DFT (LDA) gives RuNb2 in I4/mmm, tetragonal a lowest optical phonon at the zone centre (negative if imaginary) of 147.1 cm⁻¹, a reflectance at 589 nm of 63.05 %, a refractive index at 589 nm of 4.470, an extinction coefficient at 589 nm of 4.297, a refractive index at 193 nm of 1.044 and an extinction coefficient at 193 nm of 3.017.

HSE06+D3(BJ) gives C16H22Br6F2As2Sn in P-1 a lowest optical phonon at the zone centre (negative if imaginary) of 23.75 cm⁻¹.

PET-OMat-S (machine-learned potential) predicts that NiRhMnHf in F-43m, cubic has a lowest optical phonon at the zone centre (negative if imaginary) of 125.2 cm⁻¹.

PET-MAD-S 1.6+D3(BJ) (machine-learned potential) predicts that C10F4N4S4 in P2_1/c, monoclinic has a lowest optical phonon at the zone centre (negative if imaginary) of 15.16 cm⁻¹.

PET-OMat-S (machine-learned potential) gives TiZr4ScSi4 in P4/m, tetragonal a lowest optical phonon at the zone centre (negative if imaginary) of 119.5 cm⁻¹.

SevenNet-0 (machine-learned potential) predicts that ZnMgSi2P4O16 in C2/m, monoclinic has a lowest optical phonon at the zone centre (negative if imaginary) of 25.31 cm⁻¹.

SevenNet-0+D3(BJ) (machine-learned potential) gives TiHfN2O in I4mm, tetragonal a lowest optical phonon at the zone centre (negative if imaginary) of 106.8 cm⁻¹.

DFT-PBEsol predicts that Pt2CuZn in I4/mmm has a lowest optical phonon at the zone centre (negative if imaginary) of 100.6 cm⁻¹.

PET-OMat-S (machine-learned potential) gives Ni3Ag7 in C2/m a lowest optical phonon at the zone centre (negative if imaginary) of 53.53 cm⁻¹.

DFT-r2SCAN gives Cd3Mg3Se4Te2 in P3m1, trigonal a lowest optical phonon at the zone centre (negative if imaginary) of 20.16 cm⁻¹.

PET-OMat-S (machine-learned potential) gives Cu2AgSb in P4/mmm a lowest optical phonon at the zone centre (negative if imaginary) of 54.76 cm⁻¹.

PET-OMat-S (machine-learned potential) predicts that Al4CoLu in Cmcm, orthorhombic has a lowest optical phonon at the zone centre (negative if imaginary) of 81.02 cm⁻¹.

PET-OMat-S (machine-learned potential) gives Ga3ZnFe4 in R-3m, rhombohedral a lowest optical phonon at the zone centre (negative if imaginary) of 97.56 cm⁻¹.

DFT-r2SCAN gives NbMn8Ni3 in P3m1 (remark: doubtful) a lowest optical phonon at the zone centre (negative if imaginary) of -49.32 cm⁻¹.

PET-MAD-S 1.6 (machine-learned potential) gives SrTiH4 in R-3m a lowest optical phonon at the zone centre (negative if imaginary) of 145.4 cm⁻¹.

DFT-PBEsol gives ZnPd2Ag in P4/mmm, tetragonal (initial space group P4/mmm) a lowest optical phonon at the zone centre (negative if imaginary) of 114.8 cm⁻¹.